First-principles data

With GGA-PBEsol, we obtain for MgYCu2 (#194) a formation energy of -0.20 eV per atom.

Calculations on La2SnSe4 (C2/m) with GGA-PBEsol yield a transverse speed of sound in a polycrystal of 1.730 km/s and an elastic Debye temperature of 182.5 K.

Calculations on ordered Ge0.5Si0.5TiSb (#115) with GGA-PBEsol yield a formation energy of -0.54 eV per atom.

Calculations on Ti3N2 (#167) (keeping the Zr3N2 lattice) with optB86b-vdW yield a density of states within about 0.2 eV of the Fermi level of 0.638 states/eV per atom.

Calculations on Ni2InSn (#63) with r²SCAN yield a density of states within about 0.2 eV of the Fermi level of 0.276 states/eV per atom.

Calculations on zinc aluminate (#63) with HSE yield a computed smallest direct gap of 5.750 eV.

Calculations on Nb2CSTe (#8) with r2SCAN+D3(BJ) yield a lattice constant a of 5.771 Å, a lattice constant b of 3.336 Å, a lattice constant c of 9.121 Å, a density of 6.761 g/cm³, a mean distance to the nearest neighbour of 2.406 Å and a mean distance from S to its 3 nearest neighbours of 2.494 Å.

Calculations on CoNi2Ga3 (P4/mmm) with LAK yield a density of states within about 0.2 eV of the Fermi level of 0.432 states/eV per atom.